First-principles data

[hybrid DFT (HSE06)] MnRh (Pm-3m) (remark: not the ground state): density of states within about 0.4 eV of the Fermi level = 0.554 states/eV per atom, highest zone-centre vibration of the computed cell = 217.2 cm⁻¹, largest spin moment on one atom = 4.358 μB; vs experiment: MnRh (tetragonal CuAu (L1_0) type, P4/mmm): ordered moment 2.3 μB (for Mn, 77 K, neutron diffraction)
[DFT (PBEsol)] Lu6TeS12 (R-3, No. 148): density of states within about 0.4 eV of the Fermi level = 0.275 states/eV per atom
[DFT (r2SCAN)] CrReFeAl intermetallic (Pmmm, No. 47): density of states within about 0.4 eV of the Fermi level = 0.799 states/eV per atom, highest zone-centre vibration of the computed cell = 443.5 cm⁻¹
[r²SCAN+SOC] Nb3Cu2AuZn6 intermetallic (Cmmm, No. 65): density of states within about 0.4 eV of the Fermi level = 0.375 states/eV per atom, energy of mixing from NbCuZn2 and NbAuZn2 in the P4/mmm structure = -2.186 meV/atom
[HISS] Sc3HfZr2Ni6 intermetallic (C2/m, No. 12), +2% (001) biaxial strain: density of states within about 0.4 eV of the Fermi level = 0.484 states/eV per atom, energy relative to the unstrained cell = 5.924 meV/atom, mean in-plane stress, positive in tension = 2.993 GPa
[r²SCAN+D3(BJ)] Zr4Ti4SiGe3 (I4mm, No. 107): density of states within about 0.4 eV of the Fermi level = 0.762 states/eV per atom, energy of mixing from ZrTiSi and ZrTiGe in the P4/nmm structure = -0.093 meV/atom
[N12] Ti6C5 (C2/m): density of states within about 0.4 eV of the Fermi level = 0.306 states/eV per atom
[hybrid DFT (HSE06)] Mg3Mn2FePt6 intermetallic (Cmmm, No. 65) (remark: not the ground state; doubtful: the run may have ended in a false, metastable or unconverged electronic or spin state): density of states within about 0.4 eV of the Fermi level = 0.192 states/eV per atom, spin polarisation near the Fermi level = -10.88 %, largest spin moment on one atom = 4.376 μB, energy of mixing from MgFePt2 and MgMnPt2 in the P4/mmm structure = -5.267 meV/atom
[DFT (r2SCAN)] strontium calcium antimonide (SrCaSb4) (P-1, No. 2), -1% (001) biaxial strain: density of states within about 0.4 eV of the Fermi level = 0.243 states/eV per atom, energy relative to the unstrained cell = 1.556 meV/atom, mean in-plane stress, positive in tension = -0.825 GPa
[OFR2] Cu10InSn (C2/m), -2.4% biaxial strain in the (010) plane (remark: doubtful): density of states within about 0.4 eV of the Fermi level = 0.277 states/eV per atom
[r²SCAN+SOC] TiSn3S6Te2 (P3m1, No. 156), uniaxial [11-20] strain of -4.5%: density of states within about 0.4 eV of the Fermi level = 0.268 states/eV per atom
[PBEsol+SOC] vanadium selenide (VSe2) (R-3m, No. 166): density of states within about 0.4 eV of the Fermi level = 0.680 states/eV per atom, largest spin moment on one atom = 0.715 μB, largest orbital moment on one atom, in size = 0.009 μB
[N12-SX] lanthanum aluminum carbide (La3AlC) (Pm-3m, No. 221): density of states within about 0.4 eV of the Fermi level = 0.499 states/eV per atom
[rMS-RPBEl] VTa4NbC6 (P3m1): density of states within about 0.4 eV of the Fermi level = 0.358 states/eV per atom
[MS0] PbWO3 (Pm-3m): density of states within about 0.4 eV of the Fermi level = 0.414 states/eV per atom
[DFT (PBEsol)] lanthanum lutetium cobalt silicide (LaLuCo2Si2) (Imma, No. 74), under uniaxial strain of +2.4% in the [100] direction, other dimensions fixed: density of states within about 0.4 eV of the Fermi level = 0.732 states/eV per atom, energy relative to the unstrained cell = 6.740 meV/atom, uniaxial stress, positive in tension = 4.553 GPa
[DFT (r2SCAN)] cobalt rhodium silicide (Co3RhSi8) (P422, No. 89): density of states within about 0.4 eV of the Fermi level = 0.322 states/eV per atom, highest zone-centre vibration of the computed cell = 424.5 cm⁻¹, energy of mixing from CoSi2 and RhSi2 in the I4/mcm structure = 17.76 meV/atom
[hybrid DFT (HSE06)] Sc2HfCo3 intermetallic (P4/mmm, No. 123): density of states within about 0.4 eV of the Fermi level = 0.368 states/eV per atom, spin polarisation near the Fermi level = 16.12 %, largest spin moment on one atom = 1.506 μB
[hybrid DFT (HSE06)] GePb2 (P3m1, No. 156): density of states within about 0.4 eV of the Fermi level = 0.207 states/eV per atom
[HSE12s] yttrium zirconium antimonide (YZrSb) (P4/nmm, No. 129): density of states within about 0.4 eV of the Fermi level = 0.685 states/eV per atom
[HISS] SnCSi6 (Cm, No. 8): density of states within about 0.4 eV of the Fermi level = 0.054 states/eV per atom
[WC] Au2Ni3AgIn2 (C222): density of states within about 0.4 eV of the Fermi level = 0.663 states/eV per atom
[DFT (PBEsol)] MoRu (Pmmn): density of states within about 0.4 eV of the Fermi level = 0.995 states/eV per atom, Drude plasma energy (mean over directions) = 6.701 eV, resistivity times mean free path, ρλ (mean over directions) = 6.025 10⁻¹⁶ Ω m²
[rev-vdW-DF2] AlInGaBSb4 (Pm, No. 6): density of states within about 0.4 eV of the Fermi level = 0.074 states/eV per atom